Calculated properties

When Sn4P3 (space group R-3m) is calculated with derived from Eliashberg theory (on r²SCAN's linear response, with PBEsol's spin-orbit correction), the clean-limit depairing current density is 4 MA/cm².

When Hf2Zr2O (space group C2/m, No. 12) (spin-orbit: if heavy) is calculated with derived from Eliashberg theory (on r²SCAN's linear response, with PBEsol's spin-orbit correction), the clean-limit depairing current density is 0.00 MA/cm².

We ran derived from Eliashberg theory (on r²SCAN's linear response, with PBEsol's spin-orbit correction) on CaAu10Al2 (space group Fmmm, No. 69) and found that its clean-limit depairing current density is 7.3 MA/cm².

When Sc5SbSe5 (space group C2/m, No. 12) is calculated with derived from Eliashberg theory (on r²SCAN's linear response, with PBEsol's spin-orbit correction), the clean-limit depairing current density is 0.00 MA/cm².